| formula | space group | case | theory | remark | result |
|---|---|---|---|---|---|
| Au3Sc | #59 | (100) surface, d_slab = 9.6 Å | DFT (PBEsol) | - | density of states within about 0.2 eV of the Fermi level 0.512 states/eV per atom |
| Mn2FeSn | F-43m | (110) surface, 8.4 Å film | HISS | - | density of states within about 0.2 eV of the Fermi level 0.278 states/eV per atom; spin polarisation near the Fermi level 5.74 %; largest spin moment on one atom 4.434 μB |
| Ni2Si (dinickel silicide) | #189 | - | r2SCAN+rVV10 | - | density of states within about 0.2 eV of the Fermi level 0.337 states/eV per atom |
| RuCoCuAl | F-43m | (110) surface, 6.1 Å film | DFT (PBEsol) | doubtful: the cell's symmetry or starting geometry may have kept it from a lower structure | density of states within about 0.2 eV of the Fermi level 1.204 states/eV per atom; spin polarisation near the Fermi level -39.20 %; largest spin moment on one atom 1.406 μB |
| HgTl | - | (110) film, about 11 Å thick | WC | doubtful | density of states within about 0.2 eV of the Fermi level 0.471 states/eV per atom |
| Ga2PtRhCa | #129 | (100) surface, d_slab = 8.5 Å | v2-sregTM | - | density of states within about 0.2 eV of the Fermi level 0.407 states/eV per atom |
| Sn2Au2PdSb2 | #12 | (010) surface, d_slab = 10.6 Å | DFT (PBEsol) | - | density of states within about 0.2 eV of the Fermi level 0.464 states/eV per atom |
| Al5Ru6Nb | #71 | (001) surface, d_slab = 19.1 Å | r2SCAN meta-GGA | - | density of states within about 0.2 eV of the Fermi level 0.677 states/eV per atom |
| ordered WGe0.5Si1.5 | #11 | (010) surface, d_slab = 9.1 Å | HSE06 hybrid DFT | doubtful | density of states within about 0.2 eV of the Fermi level 0.364 states/eV per atom |
| RuLiO3 | #167 | - | r2SCAN meta-GGA | - | density of states within about 0.2 eV of the Fermi level 0.552 states/eV per atom |
| In4Ag2Au3 | #156 | (11-20) surface, d_slab = 9.0 Å | r2SCAN meta-GGA | doubtful | density of states within about 0.2 eV of the Fermi level 0.418 states/eV per atom |
| PdLaGe2 | - | film with its surfaces parallel to the (001) planes, ca. 9 Å thick, outermost lanthanum exchanged for yttrium | HSE06 hybrid DFT | - | density of states within about 0.2 eV of the Fermi level 0.363 states/eV per atom |